Simulation summary

When In5SiSr5 [P-6m2] is calculated with DFT-r2SCAN, the resistivity times mean free path along worst axis is 58.8 ×10⁻¹⁶ Ω m².

We ran DFT-r2SCAN on Mo3Ti2V2 [C2/m] and found that its resistivity times mean free path along worst axis is 17.5 ×10⁻¹⁶ Ω m².

When AlAuCa [P2_1/m] is calculated with DFT-r2SCAN, the resistivity times mean free path along worst axis is 41.3 ×10⁻¹⁶ Ω m².

We ran DFT-r2SCAN on BaSr2Zn3 [P4/mmm] and found that its resistivity times mean free path along worst axis is 21.1 ×10⁻¹⁶ Ω m².

We ran DFT-r2SCAN on DyCr2Si2 [I4/mmm] and found that its resistivity times mean free path along worst axis is 26.0 ×10⁻¹⁶ Ω m².

We ran DFT-r2SCAN on Mg2FeCo3 [R-3m] and found that its resistivity times mean free path along worst axis is 9.68 ×10⁻¹⁶ Ω m² and its spin polarisation of current is 63 %.

When CuGe4La2Ni3 [P-4m2] is calculated with DFT-r2SCAN, the resistivity times mean free path along worst axis is 25.3 ×10⁻¹⁶ Ω m².

We ran DFT-r2SCAN on Pt6ThY [P4/mmm] and found that its resistivity times mean free path along worst axis is 24.0 ×10⁻¹⁶ Ω m².

We ran DFT-r2SCAN on CoVZr [Imma] and found that its resistivity times mean free path along worst axis is 12.8 ×10⁻¹⁶ Ω m².

We ran DFT-r2SCAN on AuPd2Sn2 [P-3m1] and found that its resistivity times mean free path along worst axis is 21.2 ×10⁻¹⁶ Ω m².

When Mg2Sr3Zn7 [R-3m] is calculated with DFT-r2SCAN, the resistivity times mean free path along worst axis is 20.4 ×10⁻¹⁶ Ω m².

When Co5P4Ti3 [Pm] is calculated with DFT-r2SCAN, the resistivity times mean free path along worst axis is 72.7 ×10⁻¹⁶ Ω m² and the spin polarisation of current is 26 %.

We ran DFT-r2SCAN on CuHfSc2 [P4/mmm] and found that its resistivity times mean free path along worst axis is 18.8 ×10⁻¹⁶ Ω m².

When Ca3Cu4Ge4 [Immm] is calculated with DFT-r2SCAN, the resistivity times mean free path along worst axis is 22.8 ×10⁻¹⁶ Ω m².

We ran DFT-r2SCAN on MgMoPt2 [P4/mmm] and found that its resistivity times mean free path along worst axis is 12.6 ×10⁻¹⁶ Ω m².

We ran DFT-r2SCAN on C3HfNb2 [P-3m1] and found that its resistivity times mean free path along worst axis is 14.6 ×10⁻¹⁶ Ω m².

We ran DFT-r2SCAN on Au3LaZn2 [Cmcm] and found that its resistivity times mean free path along worst axis is 25.5 ×10⁻¹⁶ Ω m².

We ran DFT-r2SCAN on Cr2FeIr [Immm] and found that its resistivity times mean free path along worst axis is 27.6 ×10⁻¹⁶ Ω m².

When Hf4CuSi4 [C2/m] is calculated with DFT-r2SCAN, the resistivity times mean free path along worst axis is 24.6 ×10⁻¹⁶ Ω m².

We ran r2SCAN+rVV10 on BiCsRbTl [Imm2] and found that its resistivity times mean free path along worst axis is 868 ×10⁻¹⁶ Ω m².

We ran DFT-r2SCAN on Mg2Ru2Si [P4/mbm] and found that its resistivity times mean free path along worst axis is 20.3 ×10⁻¹⁶ Ω m².

We ran DFT-r2SCAN on AuTl2 [I4/mcm] and found that its resistivity times mean free path along worst axis is 21.2 ×10⁻¹⁶ Ω m².

When Ba5Sn4 [C2/m] is calculated with DFT-r2SCAN, the resistivity times mean free path along worst axis is 293 ×10⁻¹⁶ Ω m².

We ran r2SCAN+rVV10 on As5La6Sb [C2/m] and found that its resistivity times mean free path along worst axis is 666 ×10⁻¹⁶ Ω m².

We ran DFT-r2SCAN on FePt8Cu2 [C2/m] and found that its resistivity times mean free path along worst axis is 21.5 ×10⁻¹⁶ Ω m².

When Ba2CaPt4In3 [P-4m2] is calculated with DFT-r2SCAN, the resistivity times mean free path along worst axis is 25.4 ×10⁻¹⁶ Ω m².

When Sr2Cu12Zn5 [R-3m] is calculated with DFT-r2SCAN, the resistivity times mean free path along worst axis is 13.9 ×10⁻¹⁶ Ω m².

When AsLa3OP [P2_1/m] is calculated with r2SCAN+rVV10, the resistivity times mean free path along worst axis is 61.7 ×10⁻¹⁶ Ω m² and the spin polarisation of current is -6 %.

We ran DFT-r2SCAN on AlMg2Ni3 [R-3m] and found that its resistivity times mean free path along worst axis is 21.1 ×10⁻¹⁶ Ω m².

We ran r2SCAN+rVV10 on CFeLa [Fmmm] and found that its resistivity times mean free path along worst axis is 84.0 ×10⁻¹⁶ Ω m².

We ran DFT-r2SCAN on CuGa3Y4 [P4/mmm] and found that its resistivity times mean free path along worst axis is 20.1 ×10⁻¹⁶ Ω m².

When Ga10La2Ni [I4/mmm] is calculated with DFT-r2SCAN, the resistivity times mean free path along worst axis is 62.9 ×10⁻¹⁶ Ω m².